DFT results

According to r2SCAN meta-GGA, zinc blende aluminum antimonide(110) surface (10.9 Å slab) has a theoretical smallest direct gap of 1.453 eV. In experiments on bulk AlSb (zincblende, F-43m), the smallest direct gap is 2.22 eV.